We ran TASK on r²SCAN geometries on Cl-doped In2O3 (Ia-3, 4.17% of O sites substituted, 1.9×10²¹ cm⁻³) (periodic neutral impurities, r2SCAN lattice of the undoped host, spin-orbit coupling neglected) (remark: the same calculation in HSE06 missed its lab check) and found that its absorption-edge blueshift of the pristine host in the rigid-band approximation (RBA) at equivalent electron doping is 1.623 eV, its optical effective mass of the undoped host in the rigid-band approximation at the same electron concentration is 0.461 mₑ and its unscreened plasma energy Ep for an equal density of conduction electrons in the frozen band structure of the undoped crystal is 2.39 eV.

When Ga-doped Ge (Fd-3m, 8.1×10²⁰ cm⁻³, 1.85 at.% substitutional Ga) (periodic charge-neutral doping, pristine r2SCAN lattice constants, SOC not included, using the L-valley conduction band edge) is calculated with TASK on r²SCAN geometries (remark: the same calculation in HSE06 missed its lab check), the absorption-edge blueshift for the pristine host with as many holes and a uniform compensating background is 0.745 eV, the m*_opt (undoped host + jellium, same hole concentration) is 0.275 mₑ and the unscreened plasma energy of the undoped host at the same hole concentration with a jellium background is 2.02 eV.

We ran HSE06 on r²SCAN geometries on InAs:C (F-43m, N_C = 5.6×10²⁰ cm⁻³, 3.12% of As sites) (periodic impurity array (q = 0), undoped r2SCAN+rVV10 latt. params., w/o SOC) (remark: this method missed its lab check) and found that its Burstein–Moss shift ΔEBM (undoped host, rigid bands, same hole concentration) is 0.387 eV, its rigid-band optical mass of the undoped host at the same hole density is 0.450 mₑ and its unscreened plasma energy Ep for an equal density of holes in the frozen band structure of the undoped crystal is 1.30 eV.

We ran r²SCAN on R3m-phase InGaZnO4 doped on the Zn site at La/(La + Zn) = 25 at.% (3.1×10²¹ La atoms/cm³) (crystal with separate Ga and Zn layers, neutral dopants in a periodic supercell, undoped r2SCAN lattice parameters, without SOC) (remark: the same calculation in HSE06 missed its lab check) and found that its absorption-edge blueshift of the pristine host in the rigid-band approximation (RBA) at equivalent electron doping is 1.984 eV, its optical effective mass of the undoped host in the rigid-band approximation at the same electron concentration is 0.659 mₑ and its unscreened plasma energy Ep for an equal density of conduction electrons in the frozen band structure of the undoped crystal is 2.53 eV.

When the F-43m phase of InP with Sn-for-In substitution at 6.25% of the In positions (doping level 1.2×10²¹ cm⁻³) (periodic impurity array (q = 0), undoped r2SCAN+rVV10 latt. params., w/o SOC) is calculated with HSE06 on r²SCAN geometries (remark: this method missed its lab check; the sampled k-points may miss some valleys), the shift of the absorption edge to higher energy in the dopant-free host with the same number of extra electrons in jellium is 1.182 eV, the conductivity effective mass of the undoped host with an equal electron concentration in jellium is 0.290 mₑ and the unscreened Drude plasma energy with the dopants replaced by jellium at the same free-electron density is 2.41 eV.

We ran r²SCAN on InP:Se (F-43m, N_Se = 3.1×10²⁰ cm⁻³, 1.56% of P sites) (periodic impurity array (q = 0), undoped r2SCAN+rVV10 latt. params., w/o SOC) (remark: the same calculation in HSE06 missed its lab check) and found that its absorption-edge blueshift of the pristine host in the rigid-band approximation (RBA) at equivalent electron doping is 0.893 eV, its optical effective mass of the undoped host in the rigid-band approximation at the same electron concentration is 0.258 mₑ and its unscreened plasma energy Ep for an equal density of conduction electrons in the frozen band structure of the undoped crystal is 1.28 eV.

We ran r²SCAN on GaAs:Be (F-43m, N_Be = 6.9×10²⁰ cm⁻³, 3.12% of Ga sites) (periodic neutral impurities, r2SCAN lattice of the undoped host, spin-orbit coupling neglected) (remark: the same calculation in HSE06 missed its lab check) and found that its blue shift of the absorption edge is 0.444 eV, its optical effective mass of the valence-band holes is 0.415 mₑ and its bare plasma frequency ωp is 1.51 eV.

We ran TASK on r²SCAN geometries on the F-43m phase of InAs with Se-for-As substitution at 6.25% of the As positions (doping level 1.1×10²¹ cm⁻³) (periodic impurity array (q = 0), undoped r2SCAN+rVV10 latt. params., w/o SOC) (remark: the same calculation in HSE06 missed its lab check) and found that its absorption-edge blueshift of the pristine host in the rigid-band approximation (RBA) at equivalent electron doping is 1.528 eV, its optical effective mass of the undoped host in the rigid-band approximation at the same electron concentration is 0.272 mₑ and its unscreened plasma energy Ep for an equal density of conduction electrons in the frozen band structure of the undoped crystal is 2.37 eV.